Computed values

r2SCAN+rVV10 predicts that a single F adatom on bare InAs(110) has a distance to the closest In atom at the energetically most favorable site of 1.98 Å, a height h at the preferred adsorption site, above the top atom of the clean surface of 1.10 Å, an atoms-in-molecules (AIM) charge at the lowest-energy site of -0.76 e and a magnitude of the Hirshfeld atomic spin population N↑ − N↓ of the adatom at the minimum-energy site of 0.00 μ_B.